Calculated properties

We ran r²SCAN+rVV10 on the band of the Ge-H stretch of GeH bonded to three Si (one mode per cell) at the reacting site after the step PH3(g) → PH2* + H* (at the two atoms of one dimer (bare Si and bare Ge)) on (2×1) reconstruction of clean Si(001) (2.4 nm² cell) (remark: not checked against measurements; this method's intensities are noisy on Si and Ge, and weak ones by twofold or more; the product may have lower forms) and found that its infrared intensity (per cell, field normal to the surface) is 19 km/mol.